formula  space group  case  functional  remark  surface energy γ [J/m2]
LiZn2GaS4 (lithium zinc gallium sulfide)  I-42m, #121  (102)-oriented surface  r2SCAN meta-GGA  -  0.58
Ca2SnBr6 (calcium tin bromide)  R-3m, #166  (0001)-oriented surface  r²SCAN+rVV10  -  0.09
Sc4ZrN4 (scandium zirconium nitride)  R-3m, #166  (0001)-oriented surface  r2SCAN meta-GGA  -  1.63
GeNa2O4Zn  Pc, #7  (032)-oriented surface  r²SCAN+rVV10  may be polar  0.88
LiVMoO6 (lithium vanadium molybdenum oxide)  Cm, #8  (010)-oriented surface  r2SCAN meta-GGA  -  0.54
LaNiAg intermetallic  Cmcm, #63  (150)-oriented surface, no spin  r2SCAN meta-GGA  -  0.94
Ba2CuS3 (barium copper sulfide)  Immm, #71  (001)-oriented surface  r2SCAN meta-GGA  -  0.33
Hf5Ge3 (hafnium germanide)  P6_3/mcm, #193  (0001)-oriented surface  r2SCAN meta-GGA  -  1.89